Simulation summary

Within optB88-vdW, the (1 1 0) surface of Rb₂SiF₆ (rubidium hexafluorosilicate) (Fm-3m) (t_film = 5.9 Å) is found to have an electron affinity (EA) of 1.05 eV.

Within rev-vdW-DF2, an atomically thin sheet of ZnPS₃ (R-3) (number of layers: 2) is found to have an electron affinity (EA) of 4.10 eV.

Within vdW-DF2, the (10-10) surface of LiF2H (R-3m) (4.3 Å film) is found to have an electron affinity (EA) of 2.35 eV.

The (111) surface of Rb2PoBr6 (Fm-3m) (18.7 Å film) was studied in HSE06, where its electron affinity (EA) equals 3.56 eV.

The (1 1 0) surface of ordered Si₀.₅Ge₀.₅ (Fmmm) (slab thickness 12.7 Å, H-passivated) was studied in HSEsol, where its electron affinity (EA) equals 3.63 eV.

Within HISS, the (0 0 1) surface of MgMnF₄ (C2/c) (t_film = 5.5 Å) is found to have an electron affinity (EA) of 1.94 eV.

The (11-20) surface of Pb₂CdSTe₂ (P-3m1) (t_film = 4.3 Å) was studied in HSE06, where its electron affinity (EA) equals 3.55 eV.

The (11-20) surface of CaBi₂O₆ (P-31m) (t_film = 11.1 Å) was studied in r²SCAN, where its electron affinity (EA) equals 6.28 eV.

Within HSE06, the (0 0 1) surface of YWN₃ (Cmcm) (t_film = 12.0 Å) is found to have an electron affinity (EA) of 4.62 eV.

An atomically thin sheet of RhGaSe₃ was studied in TASK, where its electron affinity (EA) equals 4.53 eV.

The (100) surface of Cs2OsO2Cl4 (I4/mmm) (14.4 Å film) was studied in HISS, where its electron affinity (EA) equals 3.66 eV.

Within HSE06+D3(BJ), an atomically thin sheet of Sb₂S₃ (antimony trisulfide) (P2₁/m) (layer number N = 1) is found to have an electron affinity (EA) of 3.84 eV.